First-principles data

crystal & space group & method & remark & formation energy per atom [eV atom⁻¹] \\
\hline
Cs₂GeF₂Cl₄ & I4/mmm & DFT (LDA) & doubtful: it includes the strain energy of another functional's geometry & -2.05 \\
Cs2Cd3Zr2S8 & P-1 & DFT (r2SCAN) & - & -1.30 \\
Ga₃CuAs₂Se₂ & P4̄m2 & DFT (LDA) & - & -0.38 \\
Ga₂In₃As₄Sb & R3m & DFT (PBEsol) & - & -0.16 \\
NbCaP & P4/nmm & hybrid DFT (HSE06) & doubtful: it includes the strain energy of another functional's geometry & -0.89 \\
SnMgLi₂Se₃S & P1 & PET-OMAD-S (machine-learned potential) & - & -0.95 \\
Cu₃Hg₂Ti & P3̄m1 & DFT (r2SCAN) & - & 0.11 \\
AlAuZr & P6₃/mmc & DFT (LDA) & doubtful: it includes the strain energy of another functional's geometry & -0.67 \\
CrAl2 & P6/mmm & OFR2 & - & 0.06 \\
Ir₆RuV & P4/mmm & AM05 & - & -0.23 \\
Pd₃Ca₂Sb & R3̄m & MACE-MPA-0 (machine-learned potential) & - & -0.81 \\
AuNbTa₂ & P4/mmm & DFT (LDA) & doubtful: it includes the strain energy of another functional's geometry & -0.06 \\
Al₂Ag₃La & Cmmm & PET-MAD-S 1.6 (machine-learned potential) & - & -0.35 \\
Al₆As₅Sb & P4̄m2 & hybrid DFT (HSE06) & doubtful: it includes the strain energy of another functional's geometry & -0.55 \\
Al₂NbHf₃ & P3̄m1 & DFT (r2SCAN) & - & -0.33 \\
AlIrHfCa & F4̄3m & hybrid DFT (HSE06) & - & -0.54 \\
Ag₂AuMg₃ & P4/mmm & MS-PBEl & - & -0.42 \\
KCl2 & I4/mmm & MACE-MPA-0 (machine-learned potential) & - & -1.45 \\
ZnInScSe₃ & Cmcm & hybrid DFT (HSE06) & - & -1.15 \\
Fe₄AsP & Imma & hybrid DFT (HSE06) & not the ground state; doubtful: it relaxed to a cell whose proportions differ from the given one's by over 8% & -0.19 \\
HgMgSiGeAs₄ & I4̄ & DFT (r2SCAN) & - & -0.21 \\
Ga₄CaP₄S & R3m & DFT (r2SCAN) & - & -0.75 \\
TlRbI₂ & R3m & DFT (PBEsol) & - & -1.17 \\
AgY₂NaSe₄ & P2/m & MS2 & doubtful: it includes the strain energy of another functional's geometry & -1.53 \\